First-principles data

According to r2SCAN+rVV10, the reaction Ru(EtCp)2 → C14H17Ru* + H* (by C-H scission; Ru(EtCp)2 = bis(ethylcyclopentadienyl)ruthenium) at a full inhibitor layer of N,N-dimethylaniline (bound by PhNMe2 → C8H10N* + ½ H2; 1.9 per nm²) on bare Ru(0001) surface (supercell area of 1.57 nm²) has a q$_B$(reacting Ru, TS) from Bader charge analysis of 0.11 e, a q$_B$(reacting C, TS) from Bader charge analysis of -0.18 e and a q$_B$(reacting H, TS) from Bader charge analysis of -0.06 e.

According to ωB97M-V//r2SCAN+rVV10, the reaction Hf* + 4 F* + HNMe2(g) → Hf vacancy + HfF3(NMe2)(g) + HF(g) at a top Hf atom (originally bonded to already come out onto the surface, 6.3 Å from its site, and has 6 F) on fluorinated m-HfO$_2$($\bar{1}$11) with 18.3 F/nm² (rebuilt surface, 1.31 nm² simulation cell) (remark: r2SCAN+rVV10 missed its lab check on which materials etch; the surface has many rebuilt forms, and lower ones may exist; the surface is metastable, as it has a lower form) has an overall ΔE per removed atom of 4.04 eV.

According to rev-vdW-DF2, the reaction cyclo[CH2CHCHCHCHCH]* → C6H6* + H* on Si-terminated hexagonal MoSi2(10-11) has a d$_{TS}$(C-H), breaking bond of 1.63 Å, a magnitude of the imaginary vibrational wavenumber at the saddle point, slab kept rigid of 607 cm^-1, a Q$_{ads}$^TS (Bader, net) of -0.61 e and an E$_{ZPE}$(TS) − E$_{ZPE}$(IS) of -0.17 eV.

At the HSE06 ΔSCF on r2SCAN geometries level, an O atom (neighbours Ga at 1.80 Å (which has 4 O), In at 2.05 Å (6 O), In at 2.26 Å (5 O)) in amorphous InGaZnO_x (In/Ga/Zn molar ratio 1/2/1) (no defects, quench #4) (remark: not checked against measurements; a learned potential made the glass) shows a core-electron binding energy shift ΔCEBE of O 1s from the O mean in the defect-free film of -0.43 eV.

According to HSE06 hybrid DFT, substitutional Nb on the Al site (NbAl) in α-Al$_2$O$_3$ (ground-state configuration in each charge state) (remark: not checked against measurements) has a lowest principal value of the elastic dipole tensor for q = +2, E$_F$ = E$_{VBM}$ (positive = expansive) of 9.9 eV, a median eigenvalue of P$_{ij}$ for q = +2 and E$_F$ = E$_v$ (positive = lattice expansion) of 9.9 eV and a highest principal component of the elastic dipole tensor, P$_{max}$ (charge state +2, Fermi level at the valence band maximum, positive for expansion of the host) of 24.8 eV.

According to RPBE on rescaled rev-vdW-DF2 geometries, N in place of one Al atom 4.7 Å below the Al-terminated θ-CuAl2(001) surface (N relaxes off the site) (remark: the same calculation in rev-vdW-DF2 missed its lab check on pure metals; metastable, as a structure with a displaced host atom lies lower) has a ΔE for host + NH$_3$(g) → host with N in place of one Al + 3/2 H$_2$(g) + Al(s) of 1.37 eV.

According to PBEsol on HSE06 geometries, a vacancy of C next to a vacancy of C in C in Fd-3m (charge 0, spin 1, about C2 symmetry) (remark: such values missed their lab check; the ground state is unsure; may be spin-contaminated; not corrected for spin contamination; values under 150 MHz may be the supercell's) has a ZFS parameter D (spin-spin only) of 682 MHz and an absolute value of the rhombic ZFS parameter E (spin-spin part) of 83 MHz.

According to r2SCAN meta-GGA, an O atom (bonded to 1 In and 3 Zn; 3.34 Å from the defect) at an O vacancy holding one H (charge +1; as H on metal; the missing O was bonded to 2 Ga and 1 Zn; nearest metals Ga at 1.8 Å, Ga at 2.0 Å, Zn at 2.7 Å, Zn at 2.9 Å and Zn at 3.2 Å) in a-InGaZnO$_4$ model prepared by cooling at 3 K/ps (remark: such values missed their lab check; a learned potential made the glass) has a ¹⁷O quadrupole coupling C_Q (eQV_zz/h) of 0.89 MHz and an asymmetry parameter of the nuclear quadrupole interaction of 0.77.